Relaxed structures from a DFT study of interstitial C near the interface of nitrided SiO2 on 4H-SiC(11-20)

They can include metastable forms and reference structures, such as a clean host or a free molecule. Learned potentials proposed many of the starting structures, and made any amorphous part.

A periodic cell (C69H4N12O60Si107, charge +2), relaxed in r2SCAN:
252
Lattice="10.6618 0 0 0 10.0772 0 0.2082 1.0451 27.3764" pbc="T T T"
Si 2.648 0.179 0.588
C 2.741 2.147 0.564
Si 0.965 2.897 0.634
Si 8.023 0.42 0.728
Si 9.959 5.399 0.677
Si 6.22 7.835 0.699
C 6.314 9.708 0.695
Si 6.29 2.878 0.79
N 0.888 4.657 0.849
Si 4.612 5.317 0.795
Si 0.94 7.857 0.755
N 1.016 9.622 0.844
N 7.868 2.171 0.916
N 6.23 4.628 0.906
N 4.644 7.064 0.907
N 10.017 7.15 0.895
C 0.054 2.143 2.128
C 8.949 4.684 2.127
C 3.628 9.675 2.125
Si 0.084 0.254 2.16
Si 5.386 0.28 2.19
C 5.36 2.163 2.247
Si 3.597 2.763 2.207
Si 8.926 2.795 2.175
C 3.596 4.66 2.228
Si 1.83 5.29 2.197
Si 7.182 5.304 2.201
C 1.885 7.171 2.208
C 7.217 7.19 2.152
Si 3.658 7.771 2.2
Si 8.99 7.814 2.174
C 8.972 9.716 2.156
Si 2.727 0.233 3.701
Si 8.078 0.262 3.726
C 2.702 2.131 3.727
C 8.074 2.164 3.75
Si 0.925 2.767 3.717
C 0.945 4.659 3.746
Si 9.83 5.298 3.723
C 9.84 7.197 3.747
Si 0.967 7.807 3.743
Si 6.308 7.814 3.724
C 0.947 9.699 3.735
C 6.294 9.705 3.725
Si 6.28 2.783 3.763
C 6.296 4.676 3.762
Si 4.502 5.29 3.765
C 4.526 7.189 3.765
Si 0.067 0.252 5.272
Si 5.401 0.253 5.263
C 0.056 2.144 5.272
C 5.387 2.147 5.288
Si 3.602 2.764 5.274
Si 8.94 2.776 5.288
C 3.611 4.652 5.293
C 8.947 4.663 5.273
Si 1.828 5.285 5.283
Si 7.167 5.298 5.29
C 1.847 7.181 5.284
C 7.181 7.19 5.275
Si 3.627 7.81 5.284
Si 8.958 7.813 5.279
C 3.619 9.698 5.262
C 8.95 9.7 5.275
C 2.718 2.142 6.819
C 8.051 2.147 6.827
Si 0.935 2.768 6.817
Si 6.266 2.773 6.824
C 0.945 4.655 6.823
C 6.279 4.66 6.827
Si 4.493 5.288 6.829
Si 9.826 5.292 6.817
C 4.506 7.182 6.829
C 9.838 7.183 6.821
Si 0.956 7.807 6.816
Si 6.286 7.812 6.809
C 0.948 9.694 6.824
C 6.278 9.698 6.81
Si 2.726 10.327 6.808
Si 8.06 10.331 6.812
C 7.17 7.183 8.348
Si 5.389 10.33 8.347
C 5.379 2.145 8.354
C 10.712 2.14 8.357
Si 3.596 2.768 8.368
Si 8.928 2.768 8.37
C 3.606 4.655 8.364
C 8.939 4.654 8.358
Si 1.822 5.287 8.364
Si 7.156 5.292 8.365
C 1.838 7.179 8.354
Si 3.617 7.809 8.364
Si 8.95 7.808 8.355
C 3.607 9.696 8.358
C 8.942 9.694 8.356
Si 10.722 10.325 8.367
C 2.707 2.141 9.912
C 8.039 2.141 9.909
Si 0.921 2.761 9.909
Si 6.255 2.771 9.896
C 0.934 4.648 9.897
C 6.27 4.658 9.899
Si 4.488 5.289 9.905
Si 9.813 5.282 9.905
C 4.506 7.183 9.905
C 9.835 7.175 9.89
Si 0.955 7.801 9.894
Si 6.286 7.809 9.888
C 0.942 9.689 9.919
C 6.273 9.695 9.879
Si 2.721 10.323 9.909
Si 8.055 10.326 9.9
C 10.697 2.133 11.442
C 5.374 2.152 11.422
C 8.917 4.644 11.445
C 3.611 4.66 11.437
Si 1.82 5.271 11.438
Si 7.139 5.291 11.447
C 1.843 7.175 11.415
C 7.172 7.185 11.417
Si 8.961 7.804 11.432
C 8.934 9.694 11.438
Si 5.393 10.329 11.417
Si 3.58 2.769 11.464
Si 8.909 2.75 11.469
Si 3.626 7.804 11.454
C 3.603 9.7 11.455
Si 10.713 10.313 11.476
C 2.657 2.146 13.038
C 8.01 2.127 13.039
Si 0.879 2.721 13.021
Si 6.241 2.774 12.986
C 0.92 4.626 12.98
C 6.255 4.663 13.019
Si 4.469 5.292 13.007
Si 9.829 5.283 12.965
C 4.543 7.174 13.012
C 9.879 7.171 12.959
Si 0.987 7.79 12.978
Si 6.31 7.801 12.982
C 6.283 9.694 12.95
Si 2.697 10.339 13.009
Si 8.058 10.3 13.013
C 0.941 9.677 13.066
N 2.005 7.106 14.237
N 10.564 1.995 14.328
N 5.214 2.142 14.255
N 3.478 4.624 14.314
N 7.312 7.137 14.275
N 8.997 9.576 14.339
Si 1.869 5.372 14.421
Si 8.922 7.815 14.447
Si 5.337 10.455 14.377
Si 8.979 2.761 14.546
Si 3.634 2.871 14.476
C 8.982 4.664 14.542
Si 7.224 5.378 14.478
Si 3.58 7.822 14.48
C 3.638 9.687 14.482
Si 10.589 10.316 14.554
H 3.131 10.04 15.391
O 6.336 10.106 15.583
O 0.901 5.152 15.731
H 8.391 2.263 15.807
O 6.436 4.933 15.815
O 9.627 7.104 15.752
Si 9.959 5.492 15.916
O 4.186 7.299 15.888
O 3.135 2.5 15.995
O 0.44 9.809 16.038
O 4.122 4.663 17.127
Si 5.706 5.037 17.24
Si 6.36 10 17.168
Si 3.309 3.299 17.416
O 9.493 5.018 17.389
Si 4.604 7.581 17.423
O 5.093 9.108 17.616
O 7.734 9.307 17.59
Si 0.477 9.932 17.67
O 6.371 1.395 17.781
O 5.795 6.55 17.788
O 0.252 1.429 17.953
O 1.852 3.534 18.05
O 6.375 3.98 18.254
O 1.909 9.469 18.274
O 3.351 7.328 18.412
O 4.18 2.494 18.531
O 10.046 9.11 18.556
Si 5.794 2.55 18.723
Si 0.837 2.595 18.88
Si 9.819 4.986 18.969
Si 8.492 9.246 19.008
O 0.382 6.012 19.28
Si 2.69 8.492 19.311
O 10.275 3.494 19.413
O 7.856 7.989 19.797
O 8.568 5.449 19.892
O 8.233 10.554 19.943
O 1.684 1.905 20.089
O 3.907 9.258 20.056
O 6.268 2.303 20.233
O 1.727 7.892 20.471
Si 0.614 6.755 20.701
Si 8.386 6.817 20.762
Si 7.174 1.173 20.958
O 9.859 7.34 21.237
Si 2.261 1.673 21.544
Si 4.543 9.694 21.466
O 6.103 10.121 21.455
O 3.65 0.935 21.84
O 3.654 4.095 21.791
O 1.008 5.655 21.841
O 7.422 6.573 22.027
O 8.017 1.919 22.127
C 2.956 3.316 22.352
O 1.097 1.046 22.459
O 4.302 8.52 22.542
O 9.596 4.122 22.572
Si 8.278 3.247 23.023
O 6.941 4.168 22.963
Si 10.784 5.113 23.087
Si 6.823 5.753 23.302
O 5.303 6.276 23.61
Si 4.957 7.857 23.861
O 10.234 6.299 24.001
O 1.167 4.372 24.075
O 6.406 8.524 24.055
Si 1.087 10.835 24.059
Si 2.416 3.409 24.227
O 8.614 2.785 24.547
O 1.964 9.559 24.462
O 10.232 10.766 24.52
O 1.881 1.998 24.745
O 7.719 5.941 24.651
O 8.914 8.227 25.01
O 7.625 10.507 24.984
O 3.644 3.863 25.115
Si 9.116 6.627 25.106
Si 8.93 1.346 25.199
O 4.035 8.212 25.156
Si 7.468 8.922 25.177
Si 2.869 9.168 25.754
O 9.542 6.118 26.585
O 6.952 8.414 26.62
O 3.399 10.491 26.606
Si 4.078 4.038 26.662
O 9.18 1.345 26.788
O 5.62 3.501 26.839
H 0.447 3.622 26.764
O 1.876 8.386 26.768
O 4.127 5.661 26.87
H 5.987 11.098 27.177

A periodic cell (C69H4N12O60Si107, charge +2), relaxed in r2SCAN:
252
Lattice="10.6618 0 0 0 10.0772 0 0.2082 1.0451 27.3764" pbc="T T T"
Si 2.633 0.158 0.582
C 2.723 2.122 0.559
Si 0.947 2.874 0.637
Si 8.017 0.4 0.721
Si 9.946 5.384 0.692
Si 6.194 7.815 0.701
C 6.303 9.689 0.698
Si 6.27 2.853 0.777
Si 4.586 5.283 0.768
Si 0.937 7.831 0.773
N 7.854 2.15 0.913
N 0.87 4.637 0.857
N 6.211 4.605 0.897
N 4.622 7.034 0.907
N 10.01 7.133 0.907
N 1.005 9.595 0.854
C 0.042 2.124 2.139
C 8.933 4.666 2.135
C 3.617 9.656 2.126
Si 0.074 0.236 2.165
Si 5.375 0.263 2.19
C 5.347 2.146 2.245
Si 3.58 2.741 2.195
Si 8.911 2.776 2.175
C 3.582 4.639 2.218
Si 1.817 5.27 2.2
Si 7.162 5.285 2.193
C 1.874 7.15 2.229
C 7.202 7.172 2.15
Si 3.644 7.75 2.202
Si 8.977 7.8 2.177
C 8.961 9.7 2.158
Si 2.72 0.218 3.702
Si 8.069 0.25 3.728
C 2.694 2.117 3.728
Si 0.914 2.752 3.721
Si 9.816 5.285 3.726
Si 6.298 7.8 3.725
C 0.939 9.685 3.744
C 6.284 9.692 3.728
C 8.063 2.151 3.754
Si 6.266 2.769 3.76
C 0.934 4.644 3.753
C 6.284 4.662 3.76
Si 4.489 5.275 3.757
C 4.517 7.174 3.768
C 9.828 7.184 3.753
Si 0.957 7.793 3.754
Si 0.062 0.243 5.281
Si 5.396 0.243 5.268
C 0.049 2.135 5.281
C 5.381 2.137 5.292
Si 3.593 2.754 5.275
Si 8.931 2.766 5.291
C 3.605 4.643 5.293
C 8.94 4.653 5.28
Si 1.82 5.276 5.286
Si 7.157 5.288 5.289
C 1.841 7.171 5.295
C 7.173 7.18 5.277
Si 3.622 7.8 5.288
Si 8.951 7.805 5.285
C 3.612 9.688 5.267
C 8.943 9.691 5.28
C 2.716 2.137 6.826
C 8.048 2.142 6.835
Si 0.931 2.763 6.823
Si 6.262 2.768 6.827
C 0.942 4.649 6.831
C 6.276 4.655 6.832
Si 4.488 5.283 6.829
Si 9.822 5.287 6.822
C 4.503 7.177 6.835
C 9.835 7.178 6.827
Si 0.954 7.802 6.827
Si 6.284 7.807 6.815
C 0.945 9.689 6.833
C 6.275 9.692 6.816
Si 2.725 10.322 6.816
Si 8.058 10.326 6.821
C 5.381 2.144 8.362
C 10.714 2.139 8.367
Si 3.596 2.767 8.374
Si 8.929 2.766 8.377
C 3.608 4.654 8.369
C 8.941 4.653 8.367
Si 1.823 5.285 8.369
Si 7.157 5.291 8.368
C 1.84 7.178 8.363
C 7.17 7.181 8.354
Si 3.619 7.807 8.373
Si 8.951 7.806 8.365
C 3.609 9.695 8.366
C 8.943 9.693 8.364
Si 5.391 10.329 8.356
Si 10.724 10.324 8.379
C 2.713 2.144 9.921
C 8.043 2.144 9.919
Si 0.927 2.763 9.916
Si 6.26 2.773 9.903
C 0.941 4.651 9.906
C 6.275 4.661 9.906
Si 4.493 5.291 9.91
Si 9.819 5.284 9.913
C 4.511 7.186 9.914
C 9.841 7.178 9.898
Si 0.96 7.804 9.906
Si 6.291 7.812 9.897
C 0.948 9.692 9.93
C 6.278 9.698 9.887
Si 2.727 10.326 9.921
Si 8.06 10.329 9.911
C 10.706 2.14 11.45
C 5.382 2.159 11.432
C 3.621 4.667 11.445
Si 1.831 5.279 11.444
C 1.852 7.184 11.426
C 7.181 7.192 11.424
Si 8.97 7.811 11.441
C 8.944 9.701 11.448
Si 5.401 10.335 11.427
Si 3.589 2.776 11.472
Si 8.918 2.757 11.477
C 8.927 4.651 11.457
Si 7.149 5.297 11.453
Si 3.635 7.811 11.466
C 3.612 9.707 11.466
Si 10.723 10.32 11.489
C 8.02 2.138 13.049
C 2.669 2.159 13.05
Si 0.892 2.737 13.024
Si 6.251 2.784 12.995
C 0.934 4.64 12.988
C 6.269 4.674 13.027
Si 4.483 5.303 13.014
Si 9.844 5.295 12.976
C 4.556 7.185 13.025
C 9.893 7.182 12.969
Si 1.001 7.802 12.993
Si 6.322 7.811 12.99
C 6.295 9.704 12.959
Si 8.069 10.311 13.023
Si 2.711 10.351 13.024
C 0.954 9.69 13.084
N 10.573 2.023 14.326
N 5.226 2.155 14.267
N 3.495 4.639 14.322
N 2.021 7.12 14.252
N 7.329 7.153 14.283
N 9.015 9.59 14.348
Si 1.888 5.384 14.428
Si 5.357 10.47 14.391
Si 3.646 2.886 14.489
Si 7.241 5.394 14.483
Si 3.598 7.836 14.499
Si 8.94 7.829 14.456
C 3.658 9.702 14.498
Si 8.99 2.78 14.552
C 8.998 4.681 14.56
Si 10.598 10.351 14.565
H 3.15 10.054 15.407
O 6.384 10.133 15.581
O 0.923 5.163 15.741
H 8.41 2.275 15.814
O 6.456 4.957 15.822
O 9.649 7.12 15.761
Si 9.985 5.509 15.932
O 4.207 7.333 15.915
O 3.142 2.533 16.01
O 0.436 9.933 16.074
O 4.159 4.691 17.143
Si 6.448 10.036 17.166
Si 5.74 5.065 17.251
Si 3.355 3.321 17.433
O 9.556 5.055 17.427
Si 4.661 7.626 17.439
O 5.186 9.142 17.623
O 7.829 9.348 17.588
Si 0.547 10.048 17.698
O 6.469 1.433 17.772
O 5.836 6.577 17.801
O 0.331 1.51 18.115
O 1.929 3.582 18.119
O 2.033 9.611 18.173
O 6.424 4.016 18.261
O 4.254 2.492 18.504
O 3.421 7.44 18.46
O 10.146 9.172 18.58
Si 5.861 2.572 18.716
Si 0.956 2.671 19.034
Si 9.892 5.043 19.003
Si 8.581 9.303 19.011
O 0.453 6.101 19.295
Si 2.792 8.688 19.267
O 10.382 3.595 19.514
O 7.97 8.037 19.806
O 8.644 5.504 19.928
O 8.297 10.601 19.947
O 3.982 9.437 20.046
O 6.332 2.335 20.227
O 1.809 2.104 20.283
O 1.715 8.181 20.376
Si 0.685 6.992 20.616
Si 8.451 6.868 20.794
Si 7.231 1.21 20.964
O 9.936 7.37 21.296
Si 4.581 9.827 21.494
O 6.17 10.165 21.478
Si 2.326 1.798 21.771
O 3.758 1.076 21.905
O 7.484 6.638 22.049
O 8.08 1.958 22.126
C 1.411 5.899 22.053
O 2.568 5.935 22.338
O 1.177 0.892 22.476
O 4.305 8.599 22.512
O 2.516 3.157 22.648
O 9.687 4.114 22.65
O 7.008 4.222 22.934
Si 8.315 3.267 23.045
Si 10.811 5.063 23.332
Si 6.839 5.798 23.294
O 5.31 6.311 23.544
Si 4.938 7.886 23.817
O 10.2 6.35 24.042
O 6.389 8.544 24.042
Si 1.015 10.763 24.072
Si 2.294 3.31 24.248
O 1.124 4.41 24.423
O 10.121 10.708 24.43
O 1.864 9.485 24.534
O 8.596 2.795 24.575
O 7.689 5.976 24.673
O 1.697 1.94 24.846
O 8.876 8.267 25.048
O 7.549 10.537 25.025
O 3.602 3.708 25.087
Si 9.072 6.671 25.149
O 4.013 8.205 25.122
Si 8.894 1.333 25.194
Si 7.418 8.947 25.188
Si 2.847 9.132 25.769
Si 4.049 3.982 26.613
O 9.503 6.122 26.608
O 6.897 8.397 26.614
O 3.385 10.462 26.608
O 9.179 1.317 26.781
O 5.601 3.467 26.829
H 0.397 3.593 26.793
O 4.111 5.61 26.84
O 1.905 8.332 26.819
H 5.975 11.081 27.181

A periodic cell (C69H4N12O60Si107, charge +2), relaxed in r2SCAN:
252
Lattice="10.6618 0 0 0 10.0772 0 0.2082 1.0451 27.3764" pbc="T T T"
Si 2.645 0.159 0.599
C 2.736 2.119 0.553
Si 0.961 2.871 0.644
Si 8.025 0.386 0.743
Si 9.969 5.383 0.694
Si 6.204 7.807 0.71
C 6.315 9.678 0.693
Si 6.289 2.843 0.78
N 0.89 4.636 0.836
Si 4.603 5.276 0.77
Si 0.944 7.832 0.778
N 1.014 9.595 0.838
N 7.876 2.139 0.892
N 6.23 4.597 0.878
N 4.631 7.03 0.886
N 10.017 7.131 0.888
C 0.057 2.118 2.127
C 8.947 4.658 2.111
C 7.217 7.162 2.137
C 3.632 9.648 2.114
Si 0.089 0.229 2.171
Si 5.389 0.254 2.197
C 5.364 2.137 2.233
Si 3.6 2.737 2.203
Si 8.929 2.767 2.172
C 3.598 4.632 2.205
Si 1.835 5.264 2.198
Si 7.177 5.275 2.19
C 1.887 7.144 2.212
Si 3.658 7.743 2.201
Si 8.989 7.792 2.181
C 8.977 9.691 2.155
Si 2.733 0.21 3.706
Si 8.083 0.241 3.734
C 2.71 2.109 3.718
C 8.079 2.143 3.74
Si 0.935 2.745 3.72
C 0.95 4.637 3.737
C 6.3 4.653 3.746
Si 9.838 5.276 3.721
C 9.844 7.175 3.74
Si 6.311 7.791 3.726
C 0.954 9.678 3.732
C 6.3 9.683 3.719
Si 6.288 2.76 3.757
Si 4.51 5.267 3.754
C 4.531 7.167 3.753
Si 0.971 7.786 3.752
Si 0.076 0.233 5.277
Si 5.409 0.233 5.265
C 0.066 2.126 5.267
C 5.397 2.127 5.278
Si 3.617 2.744 5.268
Si 8.955 2.755 5.281
C 3.62 4.634 5.279
C 8.954 4.644 5.262
Si 1.843 5.266 5.277
Si 7.18 5.277 5.28
C 1.857 7.163 5.28
C 7.19 7.17 5.264
Si 3.635 7.79 5.282
Si 8.964 7.794 5.279
C 3.63 9.678 5.254
C 8.961 9.681 5.27
C 2.733 2.127 6.81
C 8.065 2.131 6.817
Si 0.958 2.751 6.807
Si 6.288 2.756 6.812
C 0.958 4.639 6.813
C 6.291 4.644 6.815
Si 4.514 5.271 6.814
Si 9.848 5.275 6.805
C 4.52 7.167 6.818
C 9.853 7.168 6.812
Si 0.967 7.791 6.814
Si 6.296 7.794 6.803
C 0.964 9.679 6.819
C 6.294 9.681 6.803
Si 2.739 10.311 6.805
Si 8.071 10.314 6.81
C 0.07 2.128 8.349
C 5.398 2.132 8.344
Si 3.623 2.754 8.35
C 8.956 4.641 8.345
Si 1.849 5.273 8.347
Si 7.182 5.277 8.345
C 1.857 7.168 8.348
C 7.189 7.17 8.336
Si 8.964 7.792 8.344
C 3.628 9.683 8.35
C 8.963 9.681 8.349
Si 5.405 10.315 8.336
Si 8.955 2.753 8.353
C 3.624 4.643 8.351
Si 3.632 7.794 8.352
Si 0.076 10.312 8.36
C 2.731 2.13 9.899
C 8.062 2.13 9.897
Si 0.953 2.75 9.886
Si 6.285 2.759 9.873
C 0.957 4.639 9.886
C 6.291 4.647 9.885
Si 4.518 5.277 9.881
Si 9.843 5.27 9.879
C 4.529 7.174 9.894
C 9.86 7.165 9.88
Si 0.975 7.79 9.882
Si 6.306 7.797 9.869
C 0.967 9.679 9.916
C 6.298 9.684 9.87
Si 2.742 10.312 9.894
Si 8.075 10.314 9.883
C 5.4 2.144 11.408
C 10.725 2.125 11.43
Si 8.941 2.743 11.439
Si 3.613 2.762 11.431
C 8.943 4.636 11.427
C 3.637 4.653 11.424
Si 1.853 5.265 11.412
Si 7.171 5.283 11.415
C 1.869 7.173 11.414
C 7.2 7.179 11.404
Si 3.65 7.796 11.432
Si 8.987 7.795 11.409
C 3.629 9.692 11.447
C 8.963 9.686 11.43
Si 5.416 10.32 11.394
Si 10.738 10.306 11.46
Si 9.864 5.279 12.926
C 6.312 9.687 12.939
C 2.686 2.141 13.02
C 8.037 2.119 13.021
Si 0.913 2.725 12.986
Si 6.273 2.77 12.953
C 0.952 4.626 12.967
C 6.282 4.658 13.001
Si 4.499 5.286 12.977
C 4.575 7.168 13.003
C 9.913 7.165 12.953
Si 1.022 7.783 12.971
Si 6.339 7.794 12.953
Si 2.733 10.336 12.992
Si 8.084 10.293 12.982
C 0.975 9.674 13.088
N 5.254 2.144 14.244
N 10.59 2.013 14.312
N 3.514 4.621 14.311
N 2.044 7.107 14.257
N 7.337 7.139 14.269
N 9.02 9.572 14.338
Si 5.382 10.463 14.348
Si 3.669 2.867 14.426
Si 1.903 5.365 14.399
Si 7.253 5.379 14.435
Si 8.953 7.806 14.416
Si 8.998 2.765 14.505
C 9.005 4.662 14.507
Si 3.627 7.824 14.46
C 3.686 9.69 14.478
Si 10.584 10.348 14.518
H 3.173 10.049 15.38
O 6.422 10.159 15.56
O 0.926 5.146 15.723
H 8.433 2.28 15.786
O 6.488 4.942 15.804
O 9.643 7.096 15.756
Si 9.98 5.476 15.856
O 4.276 7.368 15.899
O 3.181 2.482 15.961
O 0.332 9.991 16.138
O 4.179 4.663 17.136
Si 6.565 10.071 17.119
Si 5.762 5.044 17.213
O 9.501 4.956 17.342
Si 3.401 3.269 17.359
Si 4.759 7.646 17.398
O 8.023 9.472 17.555
O 5.39 9.113 17.671
Si 0.582 10.16 17.692
O 6.569 1.431 17.809
O 5.859 6.542 17.809
O 1.954 3.488 18.03
O 2.066 9.732 18.13
O 0.206 1.507 18.326
O 6.44 4.015 18.258
O 3.49 7.554 18.417
O 4.29 2.444 18.454
Si 5.888 2.57 18.697
O 10.222 9.071 18.815
Si 9.889 5.162 18.876
O 0.272 6.444 18.922
Si 0.984 2.745 19.059
Si 8.503 9.338 19.064
Si 2.874 8.801 19.203
O 10.562 3.844 19.539
O 7.854 8.039 19.75
Si 0.248 7.786 19.793
O 8.669 5.546 19.886
O 3.996 9.556 20.045
O 8.309 10.602 20.027
O 6.328 2.347 20.229
O 1.694 8.29 20.219
O 1.847 2.201 20.311
Si 8.426 6.894 20.748
Si 7.204 1.244 21.006
O 9.939 7.533 21.062
O 2.143 5.762 21.289
Si 4.569 9.883 21.523
O 6.161 10.194 21.518
Si 2.329 1.859 21.802
O 3.758 1.134 21.958
C 1.309 5.497 21.979
O 7.553 6.66 22.055
O 8.051 1.982 22.164
O 1.165 0.958 22.474
O 4.282 8.615 22.481
O 2.499 3.238 22.671
O 9.68 4.065 22.716
O 6.995 4.266 22.927
Si 8.256 3.27 23.108
Si 6.84 5.843 23.296
Si 10.714 5.028 23.451
O 5.3 6.35 23.482
Si 4.922 7.924 23.808
O 10.158 6.404 23.959
O 6.378 8.563 24.019
Si 0.976 10.811 24.076
Si 2.313 3.346 24.294
O 1.203 4.544 24.42
O 10.073 10.768 24.378
O 1.85 9.553 24.523
O 8.535 2.827 24.631
O 7.692 6.014 24.664
O 1.612 2.02 24.84
O 8.863 8.318 24.998
O 7.513 10.567 24.993
O 3.634 3.708 25.091
O 3.974 8.231 25.08
Si 8.861 1.344 25.22
Si 9.065 6.734 25.153
Si 7.392 8.979 25.188
Si 2.827 9.168 25.773
Si 4.074 3.976 26.644
O 9.563 6.15 26.555
O 6.897 8.399 26.594
O 3.382 10.492 26.58
O 9.178 1.277 26.78
O 5.625 3.459 26.816
H 0.422 3.6 26.784
O 4.134 5.608 26.822
O 1.886 8.347 26.788
H 5.983 11.081 27.185
